Computed values

[r²SCAN+rVV10] hydroxylated (0001) surface of α-quartz SiO2 with 9.7 geminal Si-OH groups per nm², etch step (*O)2SiF2 + CH2F2(g) → (*O)SiF3 + *OCH2F (CH2F2 breaking the Si-O back bond), lateral cell size: 1.44 nm² (remark: so low a frequency is only rough): lower limit of the transition-state imaginary vibrational frequency = 149 cm-1